Computed values

r²SCAN+rVV10 run on OH-terminated α-cristobalite SiO2(101) with 4.9 single Si-OH groups per nm², band of the bend of OH bonded to Si (mixed with the Si-O stretch of OH bonded to Si; motion of the slab's own bonds; the lower in wavenumber of 2 such; 4 modes per cell) at the reacting site before the step Ge-O-H* + HfCl4 → Ge-O-HfCl3* + HCl (earlier: GeCl4 binds at O-H and loses Cl as HCl, then H2O replaces the grafted group's Cl with OH, releasing HCl (three times)), 1.6 nm² cell (remark: such values missed their lab check in r2SCAN+rVV10) finished: intensity-weighted centroid of the harmonic frequencies = 972 1/cm
r²SCAN+rVV10 run on Si(100)-(2×1), with one H on each dimer atom, gain peak (mostly the C-C stretch of CH bonded to two C and Hf) in the infrared difference spectrum (after less before, reacting groups only, field normal to the surface, 20 cm-1 line width) of the step Si-H* + Hf(MeCp)2Me(OMe) → Si-Hf(MeCp)2(OMe)* + CH4, 1.2 nm² cell (remark: the product may have lower forms) finished: vibrational frequency in the harmonic approximation = 1523 1/cm
r²SCAN+rVV10 run on clean (110) surface of molybdenum, gain peak (mostly the antisymmetric C-H stretch of CH3 bonded to C) in the infrared difference spectrum (after less before, reacting groups only, field normal to the surface, 20 cm-1 line width) of the step SiH3(NiPr2) → SiH3* + NiPr2*, 1.1 nm² cell (remark: such values missed their lab check in r2SCAN+rVV10; the product may have lower forms) finished: vibrational frequency in the harmonic approximation = 3112 1/cm
HSE06 at r²SCAN's lattice run on α-alumina, complex formed by N replacing O and Mg replacing Al, charge +3, C1 symmetry, local vibrational mode: the highest of 2 (remark: its lab check passed, but had no case like this) finished: vibrational frequency in the harmonic approximation = 1201 1/cm
PBEsol run on amorphous InGaZnO4 with 6.9 OH/nm², band of the Zr-Cl stretch of Cl bonded to Zr (one mode per cell) at the reacting site before the step O-ZrCl3* + H2O → O-ZrCl2(OH)* + HCl (earlier: ZrCl4 binds at O-H and loses Cl as HCl), 1.2 nm² cell (remark: such values missed their lab check in r2SCAN+rVV10; one small patch, and a learned potential made the glass; other bonds also changed, which the equation doesn't show) finished: vibrational frequency in the harmonic approximation = 408 1/cm
rev-vdW-DF2 run on β-Si3N4(0001) with 6.0 NH2 and 6.0 NH per nm², band of the symmetric Si-N stretch of NH bonded to two Si (mixed with the motion of the slab's own bonds; one mode per cell) at the reacting site after the step N-H* + SiCl4 → N-SiCl3* + HCl, 1.5 nm² cell (remark: such values missed their lab check in r2SCAN+rVV10; the product may have lower forms; less sure, as it couples to atoms that were held) finished: vibrational frequency in the harmonic approximation = 754 1/cm
PBEsol run on clean (111) surface of iridium, band of the rock of CH3 bonded to N (the 2nd highest in wavenumber of 3 such; one mode per cell) at the reacting site before the step SiMe3* → SiMe2* + Me* (earlier: SiMe3(NMe2) dissociates at its bond to NMe2), 1.0 nm² cell (remark: such values missed their lab check in r2SCAN+rVV10) finished: vibrational frequency in the harmonic approximation = 1073 1/cm
r2SCAN run on indium phosphide, complex formed by H at an interstitial site and S replacing P, charge 0, C3v symmetry, local vibrational mode: the 3rd highest of 4 found about its light atoms, 2-fold degenerate, in a phonon gap (remark: its lab check passed, but had no case like this; the structure may be metastable in r2SCAN) finished: vibrational frequency in the harmonic approximation = 256 1/cm, harmonic wavenumber for a supercell of 64 lattice sites with single-k-point sampling = 255 1/cm, harmonic frequency with ³⁴S substituted for the defect's ³²S = 250 1/cm
r2SCAN run on aluminum arsenide, complex formed by Te replacing As and C replacing As, charge 0, Cs symmetry, local vibrational mode: the 13th highest of 13 found about its light atoms, mostly of atoms other than the defect's C, in a phonon gap (remark: its lab check passed, but had no case like this; further local modes may be missing) finished: vibrational frequency in the harmonic approximation = 238 1/cm, harmonic LVM frequency (defect carbon as ¹³C instead of ¹²C) = 237 1/cm
r2SCAN run on diamond (carbon), complex formed by interstitial C and substitutional As, charge -1, Cs symmetry, local vibrational mode: the 5th highest of 5 found about its light atoms, mostly of atoms other than the defect's C (remark: the defect has a further local mode, which wasn't calculated) finished: vibrational frequency in the harmonic approximation = 1387 1/cm, harmonic LVM frequency (defect carbon as ¹³C instead of ¹²C) = 1385 1/cm
rev-vdW-DF2 run on H-covered Al0.25Ga0.75N(0001), band of the Ga-H stretch of GaH bonded to three N (2 modes per cell) at the reacting site before the step H* + H* → H2(g) (at two neighbouring top atoms (Ga-H and Ga-H); with H on three top atoms in four), 1.0 nm² cell finished: intensity-weighted centroid of the harmonic frequencies = 1948 1/cm
rev-vdW-DF2 run on clean (0001) surface of ruthenium, band of the wag of CH2 bonded to C and two Ru (mixed with the twist of CH2 bonded to C and two Ru; the higher in wavenumber of 2 such; one mode per cell) at the reacting site after the step Et* → CH2=CH2* + H* (earlier: Et is adsorbed alone), 1.0 nm² cell (remark: such values missed their lab check in r2SCAN+rVV10; the product may have lower forms) finished: vibrational frequency in the harmonic approximation = 1057 1/cm
PBEsol run on clean (111) surface of rhodium, band of the antisymmetric N-C stretch of CH3 bonded to N (mixed with the rock of CH3 bonded to N; the higher in wavenumber of 2 such; one mode per cell) at the reacting site before the step NMe2* + H* → HNMe2 (earlier: HNMe2 dissociates at a bond to H), 1.0 nm² cell (remark: such values missed their lab check in r2SCAN+rVV10) finished: vibrational frequency in the harmonic approximation = 1123 1/cm
RPBE at r²SCAN's lattice run on zinc oxide, Li replacing Zn, charge -1, C3v symmetry, local vibrational mode: the 2nd highest of 2, in a phonon gap (remark: its lab check passed, but had no case like this) finished: vibrational frequency in the harmonic approximation = 347 1/cm
HSE06 at r²SCAN's lattice run on α-quartz germanium dioxide [#152], Si replacing Ge, charge 0, C2 symmetry, local vibrational mode: the 2nd highest of 10 (remark: its lab check passed, but had no case like this; may lie within the host's longitudinal optical band) finished: vibrational frequency in the harmonic approximation = 1042 1/cm
rev-vdW-DF2 run on bare monoclinic ZrO2(-111), band of the Si-O stretch of O bonded to Si and two Zr (mixed with the skeletal bend at Si bonded to three C and O; one mode per cell) at the reacting site after the step SiMe3(NMe2) → SiMe3* + NMe2*, 1.3 nm² cell (remark: such values missed their lab check in r2SCAN+rVV10; the product may have lower forms) finished: vibrational frequency in the harmonic approximation = 866 1/cm
r2SCAN run on 2H-WS2 [P63/mmc], C on S's site next to a vacancy of S, 2H polytype, at the measured lattice, charge 0, C3v symmetry, local vibrational mode: the highest of 2, 2-fold degenerate finished: vibrational frequency in the harmonic approximation = 785 1/cm, harmonic frequency from the reduced set of displacements used to compare functionals = 787 1/cm, harmonic LVM frequency (defect carbon as ¹³C instead of ¹²C) = 756 1/cm
r²SCAN+rVV10 run on clean (100) surface of copper, band of the umbrella of CH3 bonded to N (mixed with the antisymmetric deformation of CH3 bonded to Si; 2 modes per cell) at the reacting site after the step SiMe3(NMe2) → SiMe3* + NMe2*, 1.0 nm² cell (remark: such values missed their lab check in r2SCAN+rVV10; the product may have lower forms) finished: intensity-weighted centroid of the harmonic frequencies = 1418 1/cm, harmonic band position after H → D exchange = 1072 1/cm
rev-vdW-DF2 run on 4H-SiC(0001), with one H on each top Si atom, band of the rock of CH3 bonded to N (mixed with the antisymmetric deformation of CH3 bonded to N; the highest in wavenumber of 3 such; 3 modes per cell) at the reacting site after the step Si-H* + Hf(NMe2)4 → Si-Hf(NMe2)3* + HNMe2, 1.0 nm² cell (remark: the product may have lower forms) finished: intensity-weighted centroid of the harmonic frequencies = 1234 1/cm
RPBE at r²SCAN's lattice run on gallium phosphide, complex formed by H at an interstitial site and a vacancy on the Ga sublattice, charge -2, C3v symmetry, local vibrational mode: the 2nd highest of 3, a bend or wag of H across its bond to P, 2-fold degenerate finished: harmonic wavenumber for a supercell of 64 lattice sites with single-k-point sampling = 581 1/cm
r²SCAN+rVV10 run on hydroxyl-covered monoclinic HfO2(001) with 7.6 bridged OH groups per nm², band of the O-H stretch of weakly hydrogen-bonded OH bonded to two Hf (one mode per cell) at the reacting site after the step O-H* + MoO2Cl2 → O-MoO2Cl* + HCl, 1.1 nm² cell (remark: such values missed their lab check in r2SCAN+rVV10; the product may have lower forms) finished: vibrational frequency in the harmonic approximation = 3733 1/cm, harmonic band position after H → D exchange = 2718 1/cm
PBEsol run on clean Si0.5Ge0.5(001)-2×1, band of the symmetric Si-H stretch of SiH2 bonded to two Si (one mode per cell) at the reacting site after the step Si2H6(g) → Si2H5* + H* (at the two atoms of one dimer (bare Si and bare Si)), 2.5 nm² cell (remark: the product may have lower forms) finished: vibrational frequency in the harmonic approximation = 2114 1/cm
RPBE at r²SCAN's lattice run on rhombohedral lanthanum aluminate, complex formed by H at an interstitial site and Hf replacing Al, charge 0, C1 symmetry, local vibrational mode: the 3rd highest of 3 found about its light atoms finished: vibrational frequency in the harmonic approximation = 1163 1/cm
rev-vdW-DF2 run on OH/H-terminated AlN(10-10) (one OH on each surface Al, one H on each surface N), band of the O-H stretch of weakly hydrogen-bonded OH bonded to Al (one mode per cell) at the reacting site after the step O-H* + SiMe3(NMe2) → O-SiMe3* + HNMe2, 0.9 nm² cell (remark: the product may have lower forms) finished: vibrational frequency in the harmonic approximation = 3686 1/cm
r2SCAN run on gallium nitride, complex formed by Sc replacing Ga and B replacing Ga, charge 0, Cs symmetry, local vibrational mode: the 3rd highest of 6, mostly of atoms other than the defect's B, in a phonon gap (remark: its lab check passed, but had no case like this) finished: vibrational frequency in the harmonic approximation = 463 1/cm, harmonic wavenumber ν̃ after ¹¹B → ¹⁰B isotope substitution of the defect boron atom = 465 1/cm, mode wavenumber in the harmonic approximation (one N 1.75 Å from the defect's B labelled as ¹⁵N rather than ¹⁴N) = 457 1/cm
HSE06 at r²SCAN's lattice run on CaF2 [Fm-3m], O on F's site next to Y on Ca's site, charge 0, C3v symmetry, local vibrational mode: the highest of 2, mainly a stretch of Y-O finished: vibrational frequency in the harmonic approximation = 571 1/cm
PBEsol run on half a monolayer of O in threefold-hollow sites on W(110), 2×1, band of the antisymmetric W-O stretch of O bonded to Si and three W (the higher in wavenumber of 2 such; one mode per cell) at the reacting site after the step SiMe3(NMe2) → SiMe3* + NMe2*, 1.1 nm² cell (remark: such values missed their lab check in r2SCAN+rVV10; the product may have lower forms) finished: vibrational frequency in the harmonic approximation = 434 1/cm
RPBE run on 2H-tungsten diselenide, complex formed by N replacing Se and Cl replacing Se, 2H polytype, at the measured lattice, charge 0, C3v symmetry, local vibrational mode: the highest of 3, 2-fold degenerate finished: vibrational frequency in the harmonic approximation = 598 1/cm
r2SCAN run on A-lanthanum oxide, complex formed by Si replacing La and Hf replacing La, charge +2, at a 4-fold site of O, C1 but nearly Cs symmetry, local vibrational mode: the 2nd highest of 4 found about its light atoms (remark: its lab check passed, but had no case like this) finished: vibrational frequency in the harmonic approximation = 832 1/cm, harmonic frequency with the defect's ²⁸Si replaced by ³⁰Si = 819 1/cm